Simulation summary

crystal & symmetry & theory & result & measured \\
\hline
hexagonal N3 Si1 Ti4 & No. 194 & r2SCAN meta-GGA & density 4.99 g/cm³; energy above competing phases 32 meV/atom; cohesive energy 6.34 eV/atom; states at Fermi level 0.45 per eV per atom & - \\
beta-tellurium trioxide & - & r2SCAN+rVV10 & density 6.42 g/cm³; energy above competing phases -74 meV/atom; cohesive energy 3.78 eV/atom & density 5.1 g/cm³ \\
hexagonal Br1 La5 Si3 & No. 193 & r2SCAN+rVV10 & density 5.67 g/cm³; energy above competing phases 42 meV/atom; cohesive energy 5.07 eV/atom; states at Fermi level 0.46 per eV per atom & - \\
orthorhombic Al1 Os2 Ta5 Zr4 & No. 38 & r2SCAN meta-GGA & density 12.21 g/cm³; energy above competing phases 17 meV/atom; cohesive energy 7.22 eV/atom; states at Fermi level 0.54 per eV per atom & - \\
cubic As1 Ni1 Zn1 & No. 216 & DFT (PBEsol) & density 7.54 g/cm³; energy above competing phases 17 meV/atom; states at Fermi level 0.38 per eV per atom & - \\
rhombohedral C1 N3 Y8 & No. 166 & r2SCAN+rVV10 & density 4.95 g/cm³; energy above competing phases 52 meV/atom; cohesive energy 5.81 eV/atom; states at Fermi level 0.51 per eV per atom & - \\
tetragonal Ga9 Hf2 Y1 & No. 123 & r2SCAN meta-GGA & density 8.48 g/cm³; energy above competing phases 43 meV/atom; cohesive energy 3.96 eV/atom; states at Fermi level 0.30 per eV per atom & - \\
monoclinic Al2 C4 O1 Si3 & No. 4 & r2SCAN+rVV10 & density 3.15 g/cm³; energy above competing phases 101 meV/atom; cohesive energy 6.27 eV/atom & - \\
hexagonal C9 K1 & No. 189 & r2SCAN meta-GGA & density 1.90 g/cm³; energy above competing phases 16 meV/atom; cohesive energy 6.97 eV/atom; states at Fermi level 0.25 per eV per atom & - \\
L12 Ni$_{3}$Ge & - & r2SCAN meta-GGA & density 9.37 g/cm³; energy above competing phases -37 meV/atom; cohesive energy 4.70 eV/atom; states at Fermi level 0.53 per eV per atom & - \\
tetragonal As2 Ba4 Br1 & No. 122 & r2SCAN+rVV10 & density 5.28 g/cm³; energy above competing phases 59 meV/atom; cohesive energy 3.88 eV/atom; states at Fermi level 0.57 per eV per atom & - \\
Hf9ZnSn2 & P4/mmm & r2SCAN meta-GGA & density 12.63 g/cm³; energy above competing phases 44 meV/atom; cohesive energy 5.64 eV/atom; states at Fermi level 0.67 per eV per atom & - \\
tetragonal Be2 Pt1 Ti2 & No. 127 & r2SCAN meta-GGA & density 8.11 g/cm³; energy above competing phases -26 meV/atom; cohesive energy 5.17 eV/atom; states at Fermi level 0.53 per eV per atom & - \\
tetragonal Cd28 O5 S23 & No. 115 & r2SCAN+rVV10 & density 5.10 g/cm³; energy above competing phases 39 meV/atom; cohesive energy 3.02 eV/atom & - \\
SiO2 & I-43m & r2SCAN meta-GGA & density 1.78 g/cm³; energy above competing phases 16 meV/atom; cohesive energy 6.46 eV/atom & SiO2 (α): density 2.6 g/cm³; SiO2 (α-quartz, P3121): cohesive energy 6.3861 eV per atom (0 K) \\
orthorhombic Al2 Ni2 Sc1 Ta1 & No. 36 & r2SCAN meta-GGA & density 7.58 g/cm³; energy above competing phases 101 meV/atom; cohesive energy 5.22 eV/atom; states at Fermi level 0.72 per eV per atom & - \\